{"formula": "AlO2H", "sg": "No. 36", "xc": "r2SCAN+rVV10", "exfoliation energy (E_exf) [meV/Å²]": 59.1, "exfoliation energy E_exf [meV atom⁻¹]": 78, "monolayer E_vac − E_VBM [eV]": 5.94, "1L electron affinity [eV]": 0.93, "monolayer thickness excluding van der Waals radii [angstrom]": 5.28}
{"formula": "SnAgMg2 (1 0 0) surface", "sg": "No. 123", "case": "terminated by a half-occupied layer of Mg, with AgSn beneath", "xc": "r2SCAN meta-GGA", "vacuum work function [eV]": 3.67}
{"formula": "SnCdCu2Te4", "sg": "No. 121", "case": "Ho_{Cd}", "xc": "r2SCAN+rVV10 with HSE06 band edges", "remark": "4f levels left out", "(+1/0) thermodynamic transition level above the valence band edge [eV]": 0.69, "(+1/0) thermodynamic transition level below the conduction band edge [eV]": 0.02}
{"formula": "Ta3LaO9", "sg": "No. 12", "case": "V_{Ta}, 4i site at (0.42, 0, 0.26)", "xc": "r2SCAN with HSE06 band edges", "remark": "further charges may be stable", "(+3/+2) thermodynamic transition level above the valence band edge [eV]": 0.99, "(+3/+2) thermodynamic transition level below the conduction band edge [eV]": 2.80, "(+2/-1) thermodynamic transition level above the valence band edge [eV]": 1.39, "(+2/-1) thermodynamic transition level below the conduction band edge [eV]": 2.41, "(-1/-5) thermodynamic transition level above the valence band edge [eV]": 1.70, "(-1/-5) thermodynamic transition level below the conduction band edge [eV]": 2.09}
{"formula": "monoclinic HfO2", "case": "Ca_{Hf}-Sn_{Hf}", "xc": "HSE06 hybrid DFT", "remark": "the host may rearrange around Ca_Hf–Sn_Hf(0); the host may rearrange around Ca_Hf(0)", "E_bind (Ca_{Hf}^× + Sn_{Hf}^× → (Ca_{Hf}–Sn_{Hf})^×, positive = bound) [eV]": 0.32}
{"formula": "Sn2Al2Ca2O9", "sg": "No. 60", "case": "V_{Ca}", "xc": "DD-RSH-CAM", "(-1/-2) thermodynamic transition level above the valence band edge [eV]": 3.05, "(-1/-2) thermodynamic transition level below the conduction band edge [eV]": 3.61}
{"formula": "Ca2(Se2O5)(SeO3)", "sg": "P-1", "case": "Li on Ca's site, site 2i at 0.21 0.34 0.04", "xc": "r2SCAN with HSE06 band edges", "(0/-1) thermodynamic transition level above the valence band edge [eV]": 1.44, "(0/-1) thermodynamic transition level below the conduction band edge [eV]": 3.48}
{"formula": "o-MgB12C2", "case": "P_{C}, growth conditions giving the lowest defect formation energy", "xc": "r2SCAN with HSE06 band edges", "E_form at the VBM (q = +1) [eV]": -0.65, "E_form at the VBM (q = 0) [eV]": 2.25}